Ca2Ga4Se7S in Pm by DFT (PBEsol) => average electron effective mass 0.36 m₀
Ba2 Bi2 Br2 Ca1 Sr1 in R3m by DFT (PBEsol) => average electron effective mass 0.21 m₀
Al4 In1 P3 Sb2 in R3m by r2SCAN meta-GGA => average electron effective mass 0.38 m₀
Cl1 Lu1 Se1 in F-43m by DFT (PBEsol) => average electron effective mass 0.47 m₀